Calculated properties

Crystal & Symmetry & Theory & Result \\
\hline
LaIr2B2 & Fddd & r²SCAN & density 11.80 g/cm3; signed distance to the hull of all other phases (positive above) -63 meV per atom; cohesive energy Ec 6.96 eV per atom; N(EF) 0.41 per eV per atom \\
Be2H2(NH2)Br & C2 & r2SCAN+rVV10 & E_exfol 26.2 meV/Å² \\
Cu3BO3 & R32 & r²SCAN & magnetization M 0.00 μ_B/atom \\
Co4Zn & P41212 & r²SCAN & volume per atom 11.4 Å³ per atom \\